With r2SCAN+DMFT at 600 K with a fixed double counting, paramagnetic, from the conductivity under 0.5 eV, we obtain for WCo3 [P-6m2, #187] a DMFT plasma frequency from the optical conductivity below 0.5 eV of 5.39 eV.
Calculations on MnFeAs [P-62m, #189] with r2SCAN+DMFT at 600 K with no U on the anions and a fixed double counting, paramagnetic, from the conductivity under 0.5 eV yield a DMFT plasma frequency from the optical conductivity below 0.5 eV of 3.22 eV.
Calculations on MgCo2 [Fd-3m, #227] with r2SCAN+DMFT at 600 K with a fixed double counting, paramagnetic, from the conductivity under 0.5 eV yield a DMFT plasma frequency from the optical conductivity below 0.5 eV of 4.89 eV.
With r2SCAN+DMFT at 600 K with no U on the anions, paramagnetic, from the conductivity under 0.5 eV, we obtain for strontium nickelate [Pm-3m, #221] a DMFT plasma frequency from the optical conductivity below 0.5 eV of 4.69 eV.
Calculations on Ti5CuSb3 [P63/mcm, #193] (double counting: fixed, kelvin: 600, wavelength: 633) with r2SCAN+DMFT at 600 K with no U on the anions and a fixed double counting, paramagnetic, from the conductivity under 0.5 eV yield a DMFT plasma frequency from the optical conductivity below 0.5 eV of 3.67 eV.
With r2SCAN+DMFT at 600 K with a fixed double counting, paramagnetic, from the conductivity under 0.5 eV, we obtain for Mn3Co4Ge [Im-3m, #229] (double counting: fixed, bands: r2scan, kelvin: 600, wavelength: 5000) a DMFT plasma frequency from the optical conductivity below 0.5 eV of 3.77 eV.
With r2SCAN+DMFT at 600 K with U = 3 eV and a fixed double counting, paramagnetic, from the conductivity under 0.5 eV, we obtain for Co4Ga3Ge [Im-3m, #229] (u: 3.0, double counting: fixed, bands: r2scan, kelvin: 600, wavelength: 5000) a DMFT plasma frequency from the optical conductivity below 0.5 eV of 4.50 eV.
With r2SCAN+DMFT at 600 K with a fixed double counting, paramagnetic, from the conductivity under 0.5 eV, we obtain for MnGe [P213] a DMFT plasma frequency from the optical conductivity below 0.5 eV of 3.19 eV.
With r2SCAN+DMFT at 600 K with no U on the anions, paramagnetic, from the conductivity under 0.5 eV, we obtain for Sc2Ti2N3 [C2/m] a DMFT plasma frequency from the optical conductivity below 0.5 eV of 3.38 eV.
Calculations on FeAlSi [I4mm, #107] with r2SCAN+DMFT at 600 K with a fixed double counting, paramagnetic, from the conductivity under 0.5 eV yield a DMFT plasma frequency from the optical conductivity below 0.5 eV of 2.54 eV.
Calculations on YCoCu [Imma] (double counting: fixed, bands: r2scan, kelvin: 600, wavelength: 5000) with r2SCAN+DMFT at 600 K with a fixed double counting, paramagnetic, from the conductivity under 0.5 eV yield a DMFT plasma frequency from the optical conductivity below 0.5 eV of 4.29 eV.
With r2SCAN+DMFT at 600 K with no U on the anions and a fixed double counting, paramagnetic, from the conductivity under 0.5 eV, we obtain for Zr3Co3Sb3H2 [P-62m, #189] a DMFT plasma frequency from the optical conductivity below 0.5 eV of 3.00 eV.
With r2SCAN+DMFT at 600 K with a fixed double counting, paramagnetic, from the conductivity under 0.5 eV, we obtain for Co6H [P-31m, #162] a DMFT plasma frequency from the optical conductivity below 0.5 eV of 6.01 eV.
With r2SCAN+DMFT at 600 K with no U on the anions, paramagnetic, from the conductivity under 0.5 eV, we obtain for Ag2NiO2 [C2/m, #12] a DMFT plasma frequency from the optical conductivity below 0.5 eV of 3.62 eV.
With r2SCAN+DMFT at 600 K with no U on the anions, paramagnetic, from the conductivity under 0.5 eV, we obtain for Al2Ti7O15 [C2/m, #12] a DMFT plasma frequency from the optical conductivity below 0.5 eV of 1.80 eV.
Calculations on HoCo4Ni [P-6m2, #187] with r2SCAN+DMFT at 600 K with a fixed double counting, paramagnetic, from the conductivity under 0.5 eV yield a DMFT plasma frequency from the optical conductivity below 0.5 eV of 5.18 eV.
Calculations on Fe7Co4Ga [P-1, #2] with r2SCAN+DMFT at 600 K with a fixed double counting, paramagnetic, from the conductivity under 0.5 eV yield a DMFT plasma frequency from the optical conductivity below 0.5 eV of 4.88 eV.
With r2SCAN+DMFT at 600 K with no U on the anions, paramagnetic, from the conductivity under 0.5 eV, we obtain for LaIr2O6 [P-31m, #162] (remark: as a metal, which may be false) a DMFT plasma frequency from the optical conductivity below 0.5 eV of 2.36 eV.
Calculations on TiFeAs [P-62m, #189] with r2SCAN+DMFT at 600 K with no U on the anions and a fixed double counting, paramagnetic, from the conductivity under 0.5 eV yield a DMFT plasma frequency from the optical conductivity below 0.5 eV of 3.08 eV.
Calculations on Mn2V3O8 [C2/m, #12] (double counting: fixed, bands: r2scan, kelvin: 600, wavelength: 633) with r2SCAN+DMFT at 600 K with no U on the anions and a fixed double counting, paramagnetic, from the conductivity under 0.5 eV (remark: as a metal, which may be false) yield a DMFT plasma frequency from the optical conductivity below 0.5 eV of 1.49 eV.
Calculations on Hf2NbMn8Al [P3m1, #156] (u: 5.8, j: 1.1, double counting: fixed, bands: r2scan, kelvin: 600, wavelength: 5000) with r2SCAN+DMFT at 600 K with U = 5.8 eV, J = 1.1 eV and a fixed double counting, paramagnetic, from the conductivity under 0.5 eV yield a DMFT plasma frequency from the optical conductivity below 0.5 eV of 3.90 eV.
Calculations on Fe3GaSi2 [P-3m1, #164] (double counting: fixed, bands: r2scan, kelvin: 600, wavelength: 5000) with r2SCAN+DMFT at 600 K with a fixed double counting, paramagnetic, from the conductivity under 0.5 eV yield a DMFT plasma frequency from the optical conductivity below 0.5 eV of 4.35 eV.
With r2SCAN+DMFT at 600 K with U = 0.5 eV, J = 0 eV and a fixed double counting, paramagnetic, from the conductivity under 0.5 eV, we obtain for Mn3FeAl4 [P4/mmm] (u: 0.5, j: 0.0, double counting: fixed, kelvin: 600, wavelength: 555) a DMFT plasma frequency from the optical conductivity below 0.5 eV of 6.00 eV.
Calculations on Fe3Ge [Fm-3m, #225] (double counting: fixed, bands: r2scan, kelvin: 600, wavelength: 5000) with r2SCAN+DMFT at 600 K with a fixed double counting, paramagnetic, from the conductivity under 0.5 eV yield a DMFT plasma frequency from the optical conductivity below 0.5 eV of 3.63 eV.